DFT results

[DFT-PBEsol] Cu2GaAlO4 (Pnnm), -4.5% biaxial strain in the (001) plane: theoretical smallest direct gap = 1.894 eV
[PBEsol0] La₂ScAlO₆ (C2/m): theoretical smallest direct gap = 6.212 eV
[hybrid DFT (HSE06)] alpha-BeCl₂: theoretical smallest direct gap = 8.128 eV
[DFT-PBEsol] monoclinic Ag₂CO₃, +4.5% (100) biaxial strain: theoretical smallest direct gap = 1.030 eV